DFT results

DD-r2SCAN run on 4H-silicon carbide, silicon divacancy, Si(h) and Si(k) sites, total magnetization 6 μ_B (q = -2) and 5 μ_B (q = -3), metastable structure at both q = -2 and q = -3 (remark: the same atoms are lower as another defect; the pair isn't bound at some charges; such values missed their lab check) finished: E_em^vert (e⁻ capture, initial q = -2) = 0.32 eV, vertical optical transition energy for electron ionization at q = -3 = 1.01 eV, classical (Franck-Condon) emission energy for radiative hole capture at charge -3 = 2.49 eV, vertical photoionization energy for hole emission from charge state -2 = 3.18 eV
HISS run on monoclinic HfO2 (P21/c), N on O's site next to interstitial H, on the O site with 3 Hf neighbours at a mean 2.08 Å, net spin 1 μB at charge +1 and 0 μB at charge 0 (remark: one charge is never the lowest (negative U); the host also self-traps holes; such values missed their lab check) finished: classical (Franck-Condon) emission energy for radiative hole capture at charge 0 = 0.38 eV, vertical photoionization energy for hole emission from charge state +1 = 3.22 eV
DFT-HSE06 run on indium phosphide, phosphorus-site gallium, overall spin moment 3 μB when the defect charge is +1, 2 μB when it is 0 (remark: the same atoms are lower as another defect; the spin is unsure; such energies were too low in their lab check) finished: E_em^vert (e⁻ capture, initial q = +1) = 0.56 eV, vertical optical transition energy for electron ionization at q = 0 = 1.14 eV, classical (Franck-Condon) emission energy for radiative hole capture at charge 0 = 0.21 eV, vertical photoionization energy for hole emission from charge state +1 = 0.79 eV
DD-r2SCAN run on β-silicon nitride, nitrogen-site arsenic, 3-fold Si-coordinated N site, mean distance 1.74 Å, total magnetic moment 1 μB for q = -1 and 0 μB for q = -2, metastable configuration for q = -1 (remark: one charge is never the lowest (negative U); such values missed their lab check) finished: E_em^vert (e⁻ capture, initial q = -1) = 1.61 eV, vertical optical transition energy for electron ionization at q = -2 = 3.59 eV, classical (Franck-Condon) emission energy for radiative hole capture at charge -2 = 3.36 eV, vertical photoionization energy for hole emission from charge state -1 = 5.34 eV
DD-r2SCAN run on gallium nitride, gallium-site platinum, overall spin moment 3 μB when the defect charge is 0, 2 μB when it is -1 (remark: such values missed their lab check) finished: E_em^vert (e⁻ capture, initial q = 0) = 0.52 eV, vertical optical transition energy for electron ionization at q = -1 = 1.73 eV, classical (Franck-Condon) emission energy for radiative hole capture at charge -1 = 1.96 eV, vertical photoionization energy for hole emission from charge state 0 = 3.17 eV
DFT-HSE06 run on beta-gallium oxide, vacant gallium site, 4-fold O-coordinated Ga site, mean distance 1.84 Å, total magnetic moment 1 μB for q = -2 and 0 μB for q = -3, metastable configuration for q = -2 (remark: one charge is never the lowest (negative U); the host also self-traps holes; such energies were too low in their lab check) finished: classical (Franck-Condon) emission energy for radiative hole capture at charge -3 = 0.92 eV, vertical photoionization energy for hole emission from charge state -2 = 3.28 eV
DFT-r2SCAN run on silicon, substitutional carbon dopant complexed with copper in an interstitial position, overall spin moment 0 μB when the defect charge is +1, 1 μB when it is 0 (remark: one charge is never the lowest (negative U); the pair isn't bound at some charges; such energies were too low in their lab check) finished: E_em^vert (e⁻ capture, initial q = +1) = 0.12 eV, vertical optical transition energy for electron ionization at q = 0 = 0.17 eV, classical (Franck-Condon) emission energy for radiative hole capture at charge 0 = 0.60 eV, vertical photoionization energy for hole emission from charge state +1 = 0.65 eV
DD-r2SCAN run on α-quartz silica, silicon-site vanadium, overall spin moment 1 μB when the defect charge is 0, 2 μB when it is -1 (remark: such values missed their lab check) finished: E_em^vert (e⁻ capture, initial q = 0) = 3.16 eV, vertical optical transition energy for electron ionization at q = -1 = 6.07 eV, classical (Franck-Condon) emission energy for radiative hole capture at charge -1 = 4.51 eV, vertical photoionization energy for hole emission from charge state 0 = 7.42 eV
DD-r2SCAN run on monoclinic ZrO2 (P21/c), W on Zr's site, net spin 2 μB at charge 0 and 3 μB at charge -1 (remark: the host also self-traps holes; such values missed their lab check) finished: classical (Franck-Condon) emission energy for radiative hole capture at charge -1 = 3.79 eV
HISS run on ordered Hf0.5Zr0.5O2 (#7), vacant zirconium site, overall spin moment 1 μB when the defect charge is -1, 0 μB when it is -2 (remark: such values missed their lab check) finished: E_em^vert (e⁻ capture, initial q = -1) = 2.41 eV, vertical optical transition energy for electron ionization at q = -2 = 5.77 eV
DD-r2SCAN run on hexagonal lanthanum oxide, lanthanum-site aluminum, overall spin moment 1 μB when the defect charge is +1, 0 μB when it is 0 (remark: such values missed their lab check) finished: E_em^vert (e⁻ capture, initial q = +1) = 3.56 eV, vertical optical transition energy for electron ionization at q = 0 = 5.86 eV
DFT-HSE06 run on bixbyite indium oxide, oxygen-site phosphorus, overall spin moment 1 μB when the defect charge is +4, 0 μB when it is +3 (remark: it has rearranged away from the named sites; one charge is never the lowest (negative U); the host also self-traps holes; such energies were too low in their lab check) finished: classical (Franck-Condon) emission energy for radiative hole capture at charge +3 = 0.28 eV, vertical photoionization energy for hole emission from charge state +4 = 2.17 eV
DD-r2SCAN run on aluminum nitride, aluminum-site ruthenium, overall spin moment 1 μB when the defect charge is 0, 2 μB when it is -1 (remark: the spin is unsure; such values missed their lab check) finished: E_em^vert (e⁻ capture, initial q = 0) = 1.98 eV, vertical optical transition energy for electron ionization at q = -1 = 3.46 eV, classical (Franck-Condon) emission energy for radiative hole capture at charge -1 = 3.19 eV, vertical photoionization energy for hole emission from charge state 0 = 4.67 eV
HISS run on sapphire (alumina), cobalt in an interstitial position, total magnetic moment 2 μB for q = +3 and 3 μB for q = +2, metastable configuration at q = +3 (remark: a lower electronic state was found; such values missed their lab check) finished: E_em^vert (e⁻ capture, initial q = +3) = 6.46 eV, vertical photoionization energy for hole emission from charge state +3 = 2.99 eV